## amorphous oxide with a metal composition of In:Ga:Zn = 5:1:6, In atom (with a share of the trapped electrons; neighbours O at 2.11, 2.14, 2.23 and 2.51 Å; nearest metal Zn at 2.83 Å; 1.56 Å from the defect) at an O vacancy with one H 3.3 Å away (charge -1; as H on metal; the missing O was bonded to 2 In and 2 Zn; the metals nearest to the vacant site are In at 1.6 Å, Zn at 1.8 Å, Zn at 2.0 Å, Zn at 2.3 Å and Zn at 3.6 Å)
r²SCAN results
remark: a learned potential made the glass; it may ionize in a larger cell; metals trap two of the electrons, and in HSE06 such forms are almost never as stable as charge +1
number of s electrons gained within the atom's sphere on introducing the defect: 0.13

## Ni2Si (Pnma), interstitial Ir
r²SCAN results
remark: not checked against measurements; the whole cell distorts, so it may depend on the cell's size; it pushes an atom of Ni off its site
Ir defect formation energy (reference: elemental bulk Ir): 3.01 eV

## Cl/Si(100) at a coverage of 8.5 nm⁻² (substrate initially bare with p(2×2) buckled dimers), recoil ejection of Cl from the surface, outward normal impulse on an outermost chlorine atom bound to 1 surface silicon atom, 1.18 nm² simulation cell at 0 K
r²SCAN results
remark: Bader's method divides the host's own bonds unreliably
mean Bader charge on the bonded Si neighbors before the kick: 2.02 e

## hydroxylated monoclinic HfO2(-111), with 2.3 terminal OH and 2.3 bridging OH per nm², band of the O-H stretch of OH bonded to Hf (one mode per cell) at the reacting site before the step O-H* + SiCl4 → O-SiCl3* + HCl, 1.3 nm² cell
rev-vdW-DF2 results
remark: not checked against measurements
IR intensity per cell with the field normal to the surface: 12 km/mol

## gallium zinc oxide (amorphous, 1 Ga per 2 Zn), Ga atom (neighbours O at 1.85, 1.86 and 1.93 Å; H at 1.57 Å; nearest metal Zn at 3.02 Å; 1.57 Å from the defect) at an O vacancy holding two H (charge 0; as two H on metals; the missing O was bonded to 1 Ga and 3 Zn; nearest metals Ga at 1.7 Å, Zn at 2.2 Å, Zn at 2.4 Å, Zn at 2.5 Å and Zn at 3.3 Å)
LAK ΔSCF on r2SCAN geometries results
remark: not checked against measurements; a learned potential made the glass; includes a lasting rearrangement of the glass
Ga 2p core-level shift (CLS) from the mean Ga binding energy in the pristine film: 0.06 eV

## aqueous conversion of [Ba(C6H5O2)(H2O)8]⁺ (capped square antiprismatic, singlet, ligand bound by 1 phenolic O, protonated at phenolic O) to [Ba(C6H5O2)(H2O)6]⁺ (pentagonal bipyramidal, singlet, ligand bound by 1 phenolic O, protonated at phenolic O), balanced by liquid water; ligand, in any protonation state: catecholate
LC-ωPBE-D3(BJ)/SMD//B3LYP-D4 with no outer waters results
remark: not checked against measurements
standard-state Gibbs free energy change (25 °C): -13.1 kJ mol⁻¹

## gallium zinc oxide (amorphous, 2 Ga per 1 Zn), O atom (bonded to 3 Ga; 3.97 Å from the defect) at an O vacancy holding one H (charge +1; as H on metal; the missing O was bonded to 2 Ga and 1 Zn; nearest metals Ga at 1.9 Å, Zn at 2.0 Å, Ga at 2.5 Å, Ga at 2.5 Å and Zn at 3.5 Å)
HSE06 on r2SCAN geometries results
remark: such values missed their lab check; a learned potential made the glass; includes a lasting rearrangement of the glass
C_Q (e²qQ/h) of ¹⁷O: 6.21 MHz

## intermediate along the protonolysis pathway MoO(NH2)2Cl2(g) + NH3(g) → MoO(NH2)3Cl(g) + HCl(g), singlet state, with the old H-N and the new Mo-N as its only reacting bonds
r2SCAN-D4//ωB97X-D3(BJ) results
remark: not checked against measurements
enthalpy relative to the separated reactants at 298 K: 2.0 kJ mol⁻¹